DFT results

formula, case, method, remark, isotropic ⁷³Ge hyperfine constant [MHz], ⁷³Ge axial hyperfine parameter b (defined by A∥ = a + 2b) [MHz]
germanium-I, "Ga_{Ge}–N_{Ge} center, at the measured lattice, charge -1, spin 1/2, about C3v symmetry, nucleus: Ge with 4 Ge at 2.45 to 2.48 Å, 4.21 Å from the atom with the most spin, mean of 6 alike", r2SCAN on HSE06 geometries, "the cell is far too small for this state; sensitive to the k-mesh; rough, as it's sensitive to the k-mesh; the isotropic part lacks core polarization", -20.1, -0.64